{"compound": "C vacancy with 4 N in place of 4 Si beside it near the interface of SiO2 on the polar faces of 4H-SiC", "system": "3.8 Å into the 4H-SiC from interface 1, the Si face, (0001), of 4H-SiC against SiO2", "method": "hybrid DFT (HSE06)", "remark": "one site in one model; one charge is only metastable; includes a wider rearrangement of the stack; this method missed its lab check", "thermodynamic transition level ε(+4/+3) relative to the 4H-SiC valence band maximum [eV]": -0.11}